Crystal, Space group, Case, lab value, Functional, Calculated bandgap energy [eV]
tetragonal BiOI, P4/nmm, -, "band gap 1.8 eV (PbFCl type, approximate)", HSE06+D3, 2.42
lithium orthoniobate, "Cmcm, #63", start: r²SCAN, -, GW (G0W0 from r2SCAN), 5.06
NaTl2InF6, "Fm-3m, #225", -, -, HSE06 with spin-orbit coupling, 5.42
LiIn2SbO6, "Pmn21, #31", -, -, r2SCAN+rVV10, 2.61